Computed values

* GaO (#44): an independent-particle absorption spectrum (r2SCAN+rVV10, shifted to HSE06's gap) birefringence at 589 nm 0.236, real part of the complex refractive index at 589 nm 2.05, calculated absorption onset offset E$_{onset}$ − E$_{g}$ 0.05 eV
* LaPt$_{2}$Si$_{2}$ (#129): r2SCAN volume 18.3 Å³/atom
* B$_{4}$MgW (#65): r2SCAN E$_{form}$ -0.17 eV/atom
* BrFHSc (#36): HSE06+D3 E$_{form}$ -2.13 eV/atom